First-principles data

formula; space group; case; functional; remark; EA [eV]
rhombohedral KRhSe2; R-3m, no. 166; (11-20) surface, 9.6 Å film; DFT (r2SCAN); -; 3.45
monoclinic CaLa2ZrO6; P2_1/c, no. 14; (010) surface, 12.0 Å film; DFT (LDA); -; 2.43
MnZn2N3; Cmc21; (100) surface, 14.1 Å film; HSE03; "not the ground state; doubtful: this k-mesh is coarse for a metal"; 4.37
monoclinic ordered Cd0.8Hg0.2O; C2/m, no. 12; (100) surface, 4.8 Å film; r²SCAN+D3(BJ); -; 4.37
LiO; Pnma; (110) surface, 7.9 Å film; hybrid DFT (HSE06); -; 1.44
SiTe2; -; Sn substituting for Si in a sheet, 1 in 8; DFT (r2SCAN); doubtful; 3.88
monoclinic ordered Sc0.5Ga0.5N; C2/m, no. 12; (010) surface, 7.7 Å film; DFT (r2SCAN); doubtful: the cell's symmetry or starting geometry may have kept it from a lower structure; 3.56
tetragonal SrSiAs2; I-42d, no. 122; (110) surface, 10.1 Å film; N12-SX; -; 2.56
monoclinic ordered Mg0.4Zn0.6S0.8Se0.2; Cm, no. 8; (010) surface, 3.9 Å film; HISS+SOC; -; 2.80
tetragonal Cs2SeF4Cl2; I4/m, no. 87; (101) surface, 5.8 Å film; DFT-PBEsol; -; 2.89
orthorhombic germanium diarsenide; Pbam, no. 55; ultrathin sheet, 2 layers; r²SCAN+D3(BJ); -; 4.01
AuSnInSe3; Cmcm; (110) surface, 11.5 Å film; r²SCAN+D3(BJ)-ATM; -; 4.75
monoclinic strontium tellurate; P2/c, no. 13; (001) surface, 10.6 Å film; DFT (LDA); -; 4.32
monoclinic ordered PbCdS1.5Te0.5; Cm, no. 8; (010) surface, 6.1 Å film; HSEsol+SOC; -; 3.38
monoclinic ordered KTe0.5Se1.5; P2_1/c, no. 14; (001) surface, 12.5 Å film; hybrid DFT (HSE06); -; 3.07
monoclinic InSbSe; Pm, no. 6; ultrathin sheet, 4 layers; r²SCAN+D3(BJ); doubtful; 3.61
LaPtBi; P63mc; (11-20) surface, 7.1 Å film; DFT-PBEsol; -; 3.66
orthorhombic BaMgS2; Pnma, no. 62; (100) surface, 7.1 Å film; EV93; -; 3.02
tetragonal SrAgBi; P4/nmm, no. 129; (001) surface, 15.0 Å film; TASK; -; 1.44
Mg2TaN3; -; slab model of the (100) surface, about 10 Å thick ({11-20} on the underlying hexagonal axes), with Zn for the outermost Mg; hybrid DFT (HSE06); -; 2.97
tetragonal PbB2Se4; I422, no. 97; (100) surface, 14.8 Å film; DFT-PBEsol; -; 3.89
TiSnS3Se; -; ultrathin sheet; HSE12s; doubtful; 5.23
ordered Hf0.5Zr0.5SnS4; -; slab model of the (100) surface, about 12 Å thick, with Se for the outermost S; hybrid DFT (HSE06); -; 5.19
orthorhombic LaPSe; Pnma, no. 62; (110) surface, 10.3 Å film; DFT (LDA); -; 3.56